Task: estimate the DFT-LDA result for BrClI<sub>4</sub>Rb<sub>2</sub>Zr [I4mm, tetragonal] (remark: doubtful: the cell and its end members may not have kept one structure).
Answer: ΔE<sub>mix</sub> vs. I4mm Rb<sub>2</sub>ZrClBr<sub>5</sub> and I4mm Rb<sub>2</sub>ZrClI<sub>5</sub> -4.557 meV/atom

Task: estimate the HSE06 hybrid DFT result for Br<sub>2</sub>ClI<sub>3</sub>Rb<sub>2</sub>Zr [Cm, monoclinic] (remark: doubtful: the cell and its end members may not have kept one structure).
Answer: ΔE<sub>mix</sub> vs. I4mm Rb<sub>2</sub>ZrClBr<sub>5</sub> and I4mm Rb<sub>2</sub>ZrClI<sub>5</sub> -6.773 meV/atom